Simulation summary

We ran DFT-PBEsol on Mn3O4 (Fdd2) (uniaxial [001] strain of -1.6%) and found that its electron effective mass is 1.43 m0.

When Mg3SeTe2 (Imm2) is calculated with TPSS, the calculated band gap is 2.33 eV.

We ran PET-OMat-S (machine-learned potential) on BiNb2SbS4 (P-3m1) (-1% (0001) biaxial strain) and found that its volume is 21.3 Å3/atom.

When TaWCN (Cm) is calculated with SCAN, the calculated band gap is 0.00 eV.